Simulation summary

| Crystal | Symmetry | Method | Density ρ [g cm⁻³] | E_compound − E_competing phases [meV/atom] | Cohesive energy [eV/atom] |
|---|---|---|---|---|---|
| Ca1 O5 Ti1 V1 | #31 | r2SCAN | 3.60 | 3 | 6.36 |